InGa3N4 (Pmm2), at 4 GPa / PBEsol on HSE06 bands+SOC (remark: doubtful) / hole mobility at 300 K (mean over directions): 74.69 cm²/(V s)
MgNaAgSnS$_{4}$ (#82) / TASK / theoretical smallest direct gap: 2.657 eV
Co$_{4}$ZrTaSi$_{4}$ (#65), -1.6% equibiaxial strain in (001) / r2SCAN+SOC / volume: 12.6 Å³/atom
Cu$_{4}$TaNb$_{3}$O$_{12}$ (#5) / MACE-MPA-0 (machine-learned potential) / shear modulus (Hill average): 24.11 GPa / Young's modulus (Hill average): 63.72 GPa / highest zone-centre vibration of the computed cell: 866.0 cm⁻¹ / energy of mixing from CuNbO3 and CuTaO3 in the C2/m structure: -1.243 meV/atom / Poisson's ratio (Hill average): 0.321 / longitudinal speed of sound in a polycrystal: 4.218 km/s
Ge5SSe2Te2 (R3m), +2% biaxial strain in the (0001) plane / optB86b-vdW / volume: 24.6 Å³/atom
AlBP2 (P-4m2), -0.5% uniaxial strain along [110] / PBEsol+D3(BJ) / volume: 15.4 Å³/atom
Lu$_{4}$C$_{2}$SbAs (#187) / MS-PBEl / volume: 19.3 Å³/atom
Ti$_{3}$Nb$_{3}$Si$_{4}$ (#38) / PET-OMAD-S (machine-learned potential) / bulk modulus: 159 GPa
CsRbLi$_{4}$AsP (#25) / DFT-r2SCAN / volume: 25.2 Å³/atom
Li$_{2}$MgCdSb$_{2}$ (#115) / DFT-PBEsol / bulk modulus: 41 GPa
Al$_{8}$P$_{7}$As (#160) / rVV10 (remark: doubtful: it includes the strain energy of another functional's geometry) / formation energy: -0.65 eV/atom
Cs$_{5}$HBr$_{3}$F (#8) / DFT-HSE06 (remark: doubtful: it includes the strain energy of another functional's geometry) / formation energy: -1.72 eV/atom